## amorphous In-Zn-O with In:Zn = 5:1, In atom (bonded to 6 O; 3.45 Å from the defect) at interstitial H (charge -1; as a hydroxyl; nearest metals Zn at 2.6 Å, In at 2.6 Å, In at 2.7 Å, In at 2.8 Å and In at 2.8 Å)
DFT-r2SCAN results
remark: such values missed their lab check, which had only other elements; a learned potential made the glass; it may ionize in a larger cell; metals trap two of the electrons, and in HSE06 such forms are almost never as stable as charge +1; includes a lasting rearrangement of the glass; the sign means little, as η is near 1
C_Q (e²qQ/h) of ¹¹⁵In: 143 MHz
asymmetry parameter η of the electric field gradient tensor: 0.92

## amorphous indium gallium zinc oxide with an atomic ratio of In:Ga:Zn = 5:1:6, In atom (bonded to 5 O at 2.02 to 2.26 Å), pristine, quenched model 7
r2SCAN with semicore states results
remark: such values missed their lab check, which had only other elements; a learned potential made the glass
C_Q (e²qQ/h) of ¹¹⁵In: 181 MHz